Task: estimate the AM05 result for tetragonal HfTa4W5 (space group P4/mmm, no. 123).
Answer: density of states within about 0.2 eV of the Fermi level 0.906 states/eV per atom

Q: What does rSCAN give for cubic AlBaBr6 (space group Fm-3m, no. 225) (at the lattice parameters of CaAlBr6)?
A: The density of states within about 0.2 eV of the Fermi level is 1.007 states/eV per atom.

Task: estimate the MACE-MPA-0 (machine-learned potential) result for rhombohedral Hf3N8Sc3W (space group R-3m, no. 166).
Answer: lowest optical phonon at the zone centre (negative if imaginary) 81.62 cm⁻¹

Task: estimate the PET-OMat-S (machine-learned potential) result for tetragonal Cu6MnTa (space group P4/mmm, no. 123).
Answer: lowest optical phonon at the zone centre (negative if imaginary) -58.85 cm⁻¹

Task: estimate the SevenNet-l3i5 (machine-learned potential) result for orthorhombic ordered Ba0.5Ca0.5HfO3 (space group Pmm2, no. 25).
Answer: volume 14.5 Å³ per atom

Task: estimate the rMS-RPBEl result for monoclinic O8Sr2Ti3 (space group C2/m, no. 12).
Answer: median energy of the optical transitions 7.113 eV

Q: What does r²SCAN give for tetragonal AuLa3N3 (space group P4/mmm, no. 123)?
A: The computed band gap is 0.00 eV.

Q: What does r²SCAN give for In2Ga3As3Sb2 (space group R3m)?
A: The lattice constant a is 4.265 Å, the lattice constant c is 52.48 Å, the density is 5.466 g/cm³, the mean distance to the nearest neighbour is 2.561 Å, the shortest distance from Sb to its first shell of neighbours is 2.632 Å and the longest distance from Sb to its first shell of neighbours is 2.803 Å.